Computed values

Task: estimate the HSE06 ΔSCF on r2SCAN+rVV10 geometries result for a Xe atom (no bond to the surface) of reacted XeF2 (split into Xe (with no bond to the surface), CH3F (with CH3 from the slab, with no bond to the surface) and F (on Si)) on silicon (111) surface with one CH$_3$ bonded to every outermost atom (at a coverage of 0.87/nm²) (remark: not checked against measurements; other products may be lower).
Answer: XPS chemical shift of Xe 3d5/2 vs. Xe bonded to 2 F in XeF$_2$(g) -4.53 eV